Computed values

Q: What does DFT-r2SCAN give for NaPtAu2O4 (C2/m)?
A: The density is 9.95 g/cm³, the energy above competing phases is 25 meV/atom and the states at Fermi level is 0.37 per eV per atom.

Task: estimate the DFT-r2SCAN result for BeCN2 (P21/c).
Answer: energy of formation -0.59 eV/atom

Task: estimate the DFT-r2SCAN result for KGd(CO3)2 (C2/c, No. 15) (remark: the magnetic order is undecided).
Answer: largest atomic moment 6.87 μB, magnetisation 0.00 T and lead of parallel spins over the best other order 0.0 meV per magnetic atom

Task: estimate the r2SCAN+rVV10 result for CuW3TeI5 (P-1).
Answer: density 7.55 g/cm³, energy above competing phases 39 meV/atom and cohesive energy 4.06 eV/atom

Task: estimate the DFT-r2SCAN result for Cs2NaFe(CN)6 (P2_1/c, No. 14).
Answer: density 2.65 g/cm³, energy above competing phases 94 meV/atom and cohesive energy 5.29 eV/atom

Task: estimate the DFT-r2SCAN result for TaRhGe (Pnma, No. 62).
Answer: shear modulus 101.5 GPa and Young's modulus 266 GPa

Task: estimate the DFT-r2SCAN result for hexagonal Laves phase MgIr2.
Answer: bulk modulus 217 GPa

Task: estimate the DD-r2SCANH with spin-orbit coupling result for Rb2TiSb2S6 (P-3, No. 147).
Answer: excess of the least direct gap over the band gap by DD-r2SCANH 0.06 eV

Q: What does DFT-r2SCAN give for AgCuF4 (P-1, No. 2)?
A: The density is 5.14 g/cm³, the energy above competing phases is 14 meV/atom and the cohesive energy is 3.28 eV/atom.

Q: What does DFT-HSE06 give for Pb5Bi2O8 (I4/mmm, No. 139)?
A: The calculated least direct gap is 1.71 eV.

Task: estimate the DFT-PBE result for ReGa2Ge (P42nm) (no spin).
Answer: volume 18.7 Å³/atom

Task: estimate the r2SCAN+U+V (U and V by linear response) result for LiMnScSe3 (P6322) (element: Mn).
Answer: largest moment of an atom by r2SCAN+U+V 4.56 μB

Q: What does DFT-HSE06 give for CaCd(OH)4 (Pm, No. 6)?
A: The calculated least direct gap is 4.66 eV.

Q: What does DFT-r2SCAN give for Ti5AlSn2 (I4/mcm, No. 140)?
A: The density is 5.78 g/cm³, the energy above competing phases is -13 meV/atom, the cohesive energy is 4.60 eV/atom and the states at Fermi level is 0.87 per eV per atom.

Q: What does DFT-HSE06 give for Ba2CdBeTe4 (I-42m, No. 121)?
A: The calculated least direct gap is 1.64 eV.

Q: What does r2SCAN+rVV10 give for Ca3AlSb3 (Pnma)?
A: The volume is 29.3 Å³/atom.

Q: What does DFT-r2SCAN give for Sm2Zn5As6 (P3m1, No. 156) (remark: 4f moments left out)?
A: The net moment is 0.00 μB/atom.

Q: What does an optimally tuned hybrid with spin-orbit coupling give for KTlS (P21/m)?
A: The calculated band gap is 2.54 eV.

Q: What does r2SCAN+rVV10 give for Ba3Tb2O5Cl2 (I4/mmm, No. 139) (remark: 4f levels left out)?
A: The calculated band gap is 3.93 eV.

Task: estimate the DFT-r2SCAN result for CsAgF4 (I4/mcm, No. 140).
Answer: net moment 0.00 μB/atom

Q: What does DFT-r2SCAN give for Hf4B2O (P-3m1, No. 164)?
A: The calculated band gap is 0.00 eV.

Task: estimate the DFT-HSE06 result for Ag2InAlSe4 (I-4, No. 82).
Answer: calculated least direct gap 1.61 eV

Q: What does r2SCAN+rVV10 give for Tl2InBr3 (Cmcm, No. 63)?
A: The volume is 32.3 Å³/atom.

Q: What does DFT-PBE give for CrAsO4 (I4_1md, No. 109) (compare: structure)?
A: The volume in PBE is 9.92 Å³ per atom, the formation energy in PBE is -1.471 eV per atom and the largest moment on an atom in PBE is 2.17 μB.
Measurements on CrAsO4 (phase not stated) find a formation enthalpy of -1062.1 kJ/mol (298.15 K).

Task: estimate the r2SCAN+U result for Fe3(PO4)2F2 (C2, No. 5).
Answer: volume 12.0 Å³/atom

Task: estimate the r2SCAN+rVV10 result for Bi2Ge3Te6 (R-3m, No. 166).
Answer: density 7.01 g/cm³ and cohesive energy 3.07 eV/atom
In experiments on Bi2Ge3Te6 (R-3m), the density is 7.111 g/cm³ (trigonal, calculated from lattice parameters).

Task: estimate the DD-r2SCANH with spin-orbit coupling result for Lu4BiO4Br (Imma).
Answer: excess of the least direct gap over the band gap by DD-r2SCANH 0.00 eV

Q: What does DFT-r2SCAN give for HfZr4Sb4 (P-31m, No. 162)?
A: The energy of formation is -0.72 eV/atom.

Task: estimate the DFT-r2SCAN result for Th3Ni3Bi4 (I-43d).
Answer: volume 23.5 Å³/atom

Q: What does DFT-HSE06 give for KBaPtF7 (P1, No. 1)?
A: The calculated least direct gap is 4.85 eV.

Task: estimate the DFT-r2SCAN result for SiB3 (P2/m, No. 10).
Answer: volume 10.2 Å³/atom

Task: estimate the DFT-HSE06 result for Tl2LuInSe4 (I-42m, No. 121).
Answer: calculated least direct gap 1.35 eV